DFT results

We ran r2SCAN on PbSnGe2Si20 [P1, no. 1] (remark: doubtful: it includes the strain energy of another functional's geometry) and found that its alloy formation enthalpy from the Cm parent compounds SnGeSi10 and PbGeSi10 is -0.023 meV per atom. We ran PBE on CrNb2Ta3N6 [P3, no. 143] and found that its electronic DOS in a window of about ±0.4 eV centered on the Fermi energy is 0.331 states/eV per atom and its spin polarization near the Fermi level is 55.21 %. We ran PBE on the (010) surface of InBr [Cmcm] (6.0 Å film) and found that its surface formation energy is 0.05 J/m2. We ran HSE06 on Ti-site Bi in ordered Hf0.25Zr0.5Ti0.25O2 [Pm, no. 6] (sublattice concentration 1/4) (remark: doubtful) and found that its total spin moment m_s of the cell is 1 μ_B. When Sc-site Hf in cubic Laves phase Al2Sc (25% Hf substitution) is calculated with r2SCAN, the lattice parameter a is 7.519 Å, the average distance from the impurity site to the 16 nearest atoms is 3.142 Å and the ΔV_atom/V_atom is -1.489 %. We ran r2SCAN on Co2Zr [Fd-3m, no. 227] and found that its electronic DOS in a window of about ±0.4 eV centered on the Fermi energy is 1.176 states/eV per atom. When Sb substituting for Te in Ga2TeSe [P-6m2] (1 in 8) is calculated with PBE+D3(BJ), the substitutional energy is 1.17 eV. When a (11-20)-oriented Al2InP3 surface [P3m1, no. 156] (6.0 Å thick) is calculated with PBE, the ionization potential (IP) is 5.52 eV. We ran HSE06@PBE on a (010)-oriented Ga2InP3 surface [Imm2, no. 44] (17.7 Å thick) and found that its ionization potential (IP) is 5.68 eV. When an isolated sheet of AlCl3 (aluminium chloride) [C2/m, no. 12] (4L) is calculated with PET-OMAD-S+D3(BJ) (machine-learned potential), the energy of cleavage is 0.26 J/m2. When a (010)-oriented SiCO4 surface [Cc, no. 9] (7.8 Å thick) is calculated with PBE0@PBE, the calculated minimum vertical band gap is 8.538 eV. When an isolated sheet of 3R-molybdenum diselenide (3L) is calculated with PBE (remark: doubtful), the ionization potential (IP) is 5.01 eV. We ran RPBE on the (010) surface of In2AlPAs2 [Cm] (4.1 Å film) (remark: doubtful: it includes the strain energy of another functional's geometry) and found that its surface formation energy is 0.36 J/m2. We ran GFN1-xTB (tight binding) on ordered Sn0.1Si0.4Ge0.5 [R3m, no. 160] and found that its electronic DOS in a window of about ±0.4 eV centered on the Fermi energy is 0.078 states/eV per atom. We ran PBEsol on ZnGeHfSnO6 [R3, no. 146] and found that its average high-frequency dielectric constant is 5.604 and its static refractive index n(0) averaged over directions is 2.367. When a neutral vacant In site in ordered In0.25Ga0.25Al0.5N [P-42m, no. 111] (supercell size: 32 atoms, reference: pure elements) is calculated with PET-OMat-S+D3(BJ) (machine-learned potential), the E_f is 6.11 eV.